H4PbNCl3 (R3) / r²SCAN / frequency of the lowest Γ-point optical mode (negative values denote imaginary frequencies): 59.21 cm⁻¹ / mean high-frequency relative permittivity: 3.276 / zero-frequency electronic refractive index (directional average): 1.810 / extraordinary minus ordinary refractive index: 0.077
InGa$_2$P$_3$ (Pmm2, No. 25) / r²SCAN / frequency of the lowest Γ-point optical mode (negative values denote imaginary frequencies): 60.77 cm⁻¹ / Tr(κ$_L$)/3 at room temperature: 42.61 W/(m·K) / κ$_l$,avg (300 K, no isotope scattering): 44.10 W/(m·K)
Hg$_2$Mg$_4$SeTe$_5$ (P3m1, No. 156), ε_[11$\bar{2}$0] = -0.8%, uniaxial / PET-OMat-S (machine-learned potential) / frequency of the lowest Γ-point optical mode (negative values denote imaginary frequencies): 15.60 cm⁻¹
MgAg$_2$SiSe$_4$ (I$\bar{4}$, No. 82) / PBEsol / frequency of the lowest Γ-point optical mode (negative values denote imaginary frequencies): 19.08 cm⁻¹